compound, space group, functional, result
SrAgCuSe2, C2/m, r2SCAN, calculated lowest direct bandgap 0.76 eV
rhombohedral Al₃Li₃SiO₈, #166, HSE06, calculated lowest direct bandgap 8.47 eV; calculated E_g (with SOC) 8.26 eV